Formula	Space group	Theory	E$_{form}$ [eV per atom]
KAlTe$_{2}$	C2, #5	PBEsol	-0.71